First-principles data

crystal  symmetry  system  functional  remark  result
cubic magnesium monoxide  Fm-3m  stretched along [100], otherwise unconstrained  DFT-PBEsol  past the first instability in r2SCAN  tensile Cauchy stress σ at a strain of 12.5% 15.2 GPa; tensile Cauchy stress σ at a strain of 15% 15.8 GPa; tensile Cauchy stress σ at a strain of 17.5% 16.0 GPa; tensile Cauchy stress σ at a strain of 20% 16.0 GPa; tensile Cauchy stress σ at a strain of 22.5% 15.7 GPa
cubic gallium monoarsenide  F-43m  stretched along [210], otherwise unconstrained  RPBE  -  tensile Cauchy stress σ at a strain of 30% 11.5 GPa; tensile Cauchy stress σ at a strain of 32.5% 11.2 GPa
tetragonal tantalum trialuminide  I4/mmm  D022 structure, in tension along [001], other stresses relaxed  DFT-PBEsol  -  tensile Cauchy stress σ at a strain of 1% 2.66 GPa; tensile Cauchy stress σ at a strain of 2.5% 6.47 GPa; tensile Cauchy stress σ at a strain of 5% 12.3 GPa; tensile Cauchy stress σ at a strain of 7.5% 17.3 GPa; tensile Cauchy stress σ at a strain of 10% 21.5 GPa; tensile Cauchy stress σ at a strain of 12.5% 24.9 GPa
cubic cobalt disilicide  Fm-3m  CaF2-type, uniaxial tensile stress along [111] superimposed on a fixed hydrostatic pressure of 4 GPa, other stresses relaxed, stress and strain measured from the pressurized state  DFT-PBEsol  past the first instability in r2SCAN  tensile Cauchy stress σ at a strain of 25% 35.1 GPa; tensile Cauchy stress σ at a strain of 27.5% 36.7 GPa; tensile Cauchy stress σ at a strain of 30% 37.1 GPa; tensile Cauchy stress σ at a strain of 32.5% 36.6 GPa; tensile Cauchy stress σ at a strain of 35% 35.2 GPa
cubic iridium  Fm-3m  stretched along [111] with all other stress components relaxed to a constant 2 GPa hydrostatic tension, stress and strain in excess of their hydrostatic values  DFT-PBEsol  past the first instability in r2SCAN  tensile Cauchy stress σ at a strain of 22.5% 48.3 GPa
Si  Fd-3m  under a constant hydrostatic pressure of 8 GPa, in tension along [111], other stresses relaxed, stress and strain counted from the hydrostatic state  DFT (r2SCAN)  -  tensile Cauchy stress σ at a strain of 15% 26.8 GPa; tensile Cauchy stress σ at a strain of 17.5% 28.7 GPa; tensile Cauchy stress σ at a strain of 20% 29.7 GPa; tensile Cauchy stress σ at a strain of 22.5% 29.8 GPa; tensile Cauchy stress σ at a strain of 25% 29.2 GPa; tensile Cauchy stress σ at a strain of 27.5% 28.4 GPa
tetragonal moly disilicide  I4/mmm  C11b-type, uniaxial deformation normal to the (110) plane, zero transverse strain  DFT-PBEsol  past the first instability in r2SCAN  tensile Cauchy stress σ at a strain of 30% 39.1 GPa
GaN  P63mc  wurtzite structure, in tension along [10-10], other stresses relaxed  RPBE  -  tensile Cauchy stress σ at a strain of 1% 2.65 GPa; tensile Cauchy stress σ at a strain of 2.5% 6.55 GPa; tensile Cauchy stress σ at a strain of 5% 12.8 GPa; tensile Cauchy stress σ at a strain of 7.5% 18.5 GPa; tensile Cauchy stress σ at a strain of 10% 23.5 GPa; tensile Cauchy stress σ at a strain of 12.5% 27.6 GPa
cubic ruthenium monoaluminide  Pm-3m  stretched along [110], otherwise unconstrained  DFT-PBEsol  past the first instability in r2SCAN  tensile Cauchy stress σ at a strain of 17.5% 34.2 GPa; tensile Cauchy stress σ at a strain of 20% 36.1 GPa; tensile Cauchy stress σ at a strain of 22.5% 37.4 GPa; tensile Cauchy stress σ at a strain of 25% 38.0 GPa; tensile Cauchy stress σ at a strain of 27.5% 38.1 GPa; tensile Cauchy stress σ at a strain of 30% 37.8 GPa
Cu  Fm-3m  in uniaxial strain normal to (111), lateral lattice held  RPBE  past the first instability in r2SCAN  tensile Cauchy stress σ at a strain of 18% 18.5 GPa; tensile Cauchy stress σ at a strain of 21% 18.9 GPa; tensile Cauchy stress σ at a strain of 24% 18.8 GPa; tensile Cauchy stress σ at a strain of 27% 18.4 GPa
hexagonal elemental ruthenium  P63/mmc  uniaxial tension along [0001] superimposed on a constant hydrostatic pressure of 8 GPa, other stress components relaxed, stress and strain relative to the hydrostatic state  RPBE  past the first instability in r2SCAN  tensile Cauchy stress σ at a strain of 10% 43.2 GPa; tensile Cauchy stress σ at a strain of 12.5% 48.9 GPa; tensile Cauchy stress σ at a strain of 15% 52.0 GPa; tensile Cauchy stress σ at a strain of 17.5% 52.8 GPa; tensile Cauchy stress σ at a strain of 20% 52.6 GPa; tensile Cauchy stress σ at a strain of 22.5% 52.0 GPa
hexagonal aluminium nitride  P63mc  wurtzite phase, strained uniaxially along the (0001) normal, zero transverse strain  DFT-PBEsol  -  tensile Cauchy stress σ at a strain of 15.9% 39.6 GPa; tensile Cauchy stress σ at a strain of 18% 38.7 GPa
tetragonal tungsten silicide  I4/mmm  C11b-type structure, tensile axis [101], uniaxial stress state  DFT (r2SCAN)  past the first instability in r2SCAN  tensile Cauchy stress σ at a strain of 12.5% 38.6 GPa; tensile Cauchy stress σ at a strain of 15% 39.1 GPa; tensile Cauchy stress σ at a strain of 17.5% 37.8 GPa
CaF2  Fm-3m  fluorite-type structure, in tension along [111], other stresses relaxed  RPBE  past the first instability in r2SCAN  tensile Cauchy stress σ at a strain of 11.5% 3.17 GPa; tensile Cauchy stress σ at a strain of 12.5% 3.16 GPa; tensile Cauchy stress σ at a strain of 13.8% 3.10 GPa; tensile Cauchy stress σ at a strain of 15% 3.03 GPa
cubic wolfram  Im-3m  stretched along [111], otherwise unconstrained  RPBE  -  tensile Cauchy stress σ at a strain of 1% 3.51 GPa; tensile Cauchy stress σ at a strain of 2.5% 8.12 GPa; tensile Cauchy stress σ at a strain of 5% 14.5 GPa; tensile Cauchy stress σ at a strain of 7.5% 19.9 GPa; tensile Cauchy stress σ at a strain of 10% 23.8 GPa; tensile Cauchy stress σ at a strain of 12.5% 27.3 GPa
cubic nickel monoaluminide  Pm-3m  stretched along [100], otherwise unconstrained  DFT-PBEsol  -  tensile Cauchy stress σ at a strain of 30% 19.8 GPa; tensile Cauchy stress σ at a strain of 32.5% 23.0 GPa; tensile Cauchy stress σ at a strain of 35% 26.2 GPa; tensile Cauchy stress σ at a strain of 37.5% 29.3 GPa
C  Fd-3m  in tension along [100], other stresses relaxed  DFT (r2SCAN)  -  tensile Cauchy stress σ at a strain of 15% 137.2 GPa; tensile Cauchy stress σ at a strain of 17.5% 153.7 GPa; tensile Cauchy stress σ at a strain of 20% 167.8 GPa; tensile Cauchy stress σ at a strain of 22.5% 180.2 GPa; tensile Cauchy stress σ at a strain of 25% 190.6 GPa; tensile Cauchy stress σ at a strain of 27.5% 199.1 GPa
trigonal silicon(IV) oxide  P3121  α-quartz type, under purely uniaxial tensile stress along [0001]  DFT (r2SCAN)  past the first instability in r2SCAN  tensile Cauchy stress σ at a strain of 47.5% 82.6 GPa
Al  Fm-3m  in tension along [211], other stresses relaxed  RPBE  past the first instability in r2SCAN  tensile Cauchy stress σ at a strain of 15% 6.42 GPa; tensile Cauchy stress σ at a strain of 17.5% 6.53 GPa; tensile Cauchy stress σ at a strain of 20% 6.46 GPa; tensile Cauchy stress σ at a strain of 22.5% 6.22 GPa
cubic molybdenum  Im-3m  stretched along [100], otherwise unconstrained  DFT-PBEsol  -  tensile Cauchy stress σ at a strain of 1% 4.03 GPa; tensile Cauchy stress σ at a strain of 2.5% 9.65 GPa; tensile Cauchy stress σ at a strain of 5% 17.7 GPa; tensile Cauchy stress σ at a strain of 7.5% 24.0 GPa; tensile Cauchy stress σ at a strain of 10% 28.4 GPa; tensile Cauchy stress σ at a strain of 11.2% 29.6 GPa
cubic germanium  Fd-3m  stretched along [210], otherwise unconstrained  DFT-PBEsol  -  tensile Cauchy stress σ at a strain of 1% 1.06 GPa; tensile Cauchy stress σ at a strain of 2.5% 2.62 GPa; tensile Cauchy stress σ at a strain of 5% 5.01 GPa; tensile Cauchy stress σ at a strain of 7.5% 7.09 GPa; tensile Cauchy stress σ at a strain of 10% 8.77 GPa; tensile Cauchy stress σ at a strain of 12.5% 10.1 GPa
monoclinic hafnium dioxide  P21/c  baddeleyite-type, a < b < c setting, β = 100°, fully relaxed uniaxial tension in the [010] direction  DFT (r2SCAN)  -  tensile Cauchy stress σ at a strain of 10.9% 28.3 GPa; tensile Cauchy stress σ at a strain of 11.2% 28.2 GPa; tensile Cauchy stress σ at a strain of 11.6% 27.9 GPa
cubic titanium(III) nitride  Fm-3m  stretched along [210], otherwise unconstrained  DFT-PBEsol  past the first instability in r2SCAN  tensile Cauchy stress σ at a strain of 12.5% 37.6 GPa; tensile Cauchy stress σ at a strain of 15% 39.2 GPa; tensile Cauchy stress σ at a strain of 16.1% 39.3 GPa; tensile Cauchy stress σ at a strain of 17.5% 39.1 GPa; tensile Cauchy stress σ at a strain of 20% 37.8 GPa
cubic elemental iron  Im-3m  stretched along [111], otherwise unconstrained  DFT-PBEsol  functionals differ widely for this metal  tensile Cauchy stress σ at a strain of 1% 3.11 GPa; tensile Cauchy stress σ at a strain of 2.5% 6.99 GPa; tensile Cauchy stress σ at a strain of 5% 11.6 GPa; tensile Cauchy stress σ at a strain of 7.5% 14.6 GPa; tensile Cauchy stress σ at a strain of 10% 18.1 GPa; tensile Cauchy stress σ at a strain of 12.5% 21.8 GPa